Simulation summary

Formula & System & Theory & Remark & Isotropic W-183 hyperfine coupling of the atom with the most spin (charge state +1) [MHz] \\
\hline
defect complex of W_Ga and H near the interface of amorphous HfO₂ on amorphous InGaZnO₄ & 1.4 Å into the a-InGaZnO₄ from interface 1 & HSE06 & one site in one model; this method missed its lab check & -154.6 \\